DFT results

| formula | symmetry | functional | result | observed |
|---|---|---|---|---|
| Li<sub>2</sub>PbGeS<sub>4</sub> | I-42m | r2SCAN+rVV10 | hole effective mass in the heaviest direction 0.88 m0; vertical energy spacing from the valence band edge to the next band below 0.85 eV; smallest vertical gap to the next band up among states near the conduction band edge 0.28 eV; minimum splitting between the top two valence bands near the VBM 0.16 eV | - |
| TlCuSe<sub>2</sub> | P-4m2 | r2SCAN+rVV10 | formation energy -0.28 eV atom⁻¹ | TlCuSe2 (I-42d): formation enthalpy -97.2 kJ/mol (298 K, EMF) |
| K<sub>5</sub>CuAs<sub>2</sub> | P6<sub>3</sub>/mmc | HSE | calculated electronic band gap 1.00 eV | - |
| BaIr<sub>2</sub>BP | I4mm | r²SCAN | magnetic moment 0.00 Bohr magnetons per atom | - |
| BaAu<sub>4</sub>Cd<sub>2</sub> | I4/mcm | r²SCAN | magnetic moment 0.00 Bohr magnetons per atom | - |
| CaPbLa<sub>2</sub>I<sub>4</sub> | Imm2 | r²SCAN | cell volume per atom 42.1 A^3/atom | - |
| Sr<sub>4</sub>Pt<sub>4</sub>GeP<sub>3</sub> | R3 | phonons alone in r2SCAN, at 300 K | electron mean free path λ (300 K) 1.6 nm | - |
| Ag<sub>3</sub>O | P-31m | anisotropic Eliashberg theory in PBEsol | superconducting transition temperature from anisotropic Eliashberg theory 0.0 K | - |